Computed values

Crystal; Symmetry; System; Theory; Remark; Result
(11-20) ordered Hg0.25Zn0.75S surface; P3m1, No. 156; 5.8 Å film; HSE06@PBE; -; calculated minimum direct band gap 3.183 eV
marcasite-type RuSb2; -; neutral interstitial N (N_i), under +0.8% of biaxial strain in the (001) plane, 24-atom cell, Ru-rich; DFT (r2SCAN); doubtful: it includes the strain energy of another functional's geometry; defect formation energy 2.6 eV
Zr3PtS8; R-3m, No. 166; neutral interstitial O (O_i), 24-atom cell; DFT (PBE); -; max. displacement of host atoms 0.039 angstrom
Na4OBr2; I4/mmm, No. 139; P at the O position (P_O), 1 in 5; DFT-LDA; -; "cell spin magnetic moment 1 Bohr magnetons; maximum spin magnetic moment on a single atom 0.428 Bohr magnetons"
ordered SnS1.5Se0.5; C2/m, No. 12; nanosheet, 1 layer; PBE+D3(BJ); -; energy of cleavage 0.3 J/m2
Ge2As2Te5; P-3m1; neutral Te-on-As antisite, 36-atom cell; rVV10; -; "mean outward displacement of first-shell atoms from the defect site 0.117 angstrom; max. displacement of host atoms 0.250 angstrom"
ordered Sn0.25Ge0.75Se2; P-4, No. 81; Bi at the Ge position (Bi_Ge) (site 1 of 2), 1 in 6; DFT (PBEsol); doubtful; "cell spin magnetic moment 0.333 Bohr magnetons; maximum spin magnetic moment on a single atom 0.048 Bohr magnetons"
(110) cubic InN surface; -; 10.7 Å film; RPBE; doubtful: it includes the strain energy of another functional's geometry; surface energy 1.1 J/m2
TaNbO5; P2/m, No. 10; N at the O position (N_O) (site 6 of 6), 10% N; DFT (PBEsol); -; "calculated widest gap in the density of states around EF 1.109 eV; calculated ε(lowest unoccupied) − ε(highest occupied) 0.000 eV"
Ga8Se5S3; -; sheet; DFT (PBEsol); -; "⟨dNN⟩ 2.394 angstrom; height difference Δz between the highest and lowest atoms 4.880 angstrom; unit-cell parameter a 7.378 angstrom; lattice constant b 12.77 angstrom; mean nearest-neighbour (NN) distance of sulfur for a coordination number of 3 2.361 angstrom; mean nearest-neighbour (NN) distance of selenium for a coordination number of 3 2.460 angstrom"
TaMoS4; P-6m2, No. 187; Sb at the Mo position (Sb_Mo), 1 in 4; PBE+D3(BJ); -; ΔE_sub 4.5 eV
Co2ZrSi2; Fmmm, No. 69; neutral Co vacancy (V_Co), under -1% of biaxial strain in the (110) plane (on the ordered crystal's own axes), 25-atom cell, from the pure elements; PET-OMat-S (machine-learned potential); -; defect formation energy 1.3 eV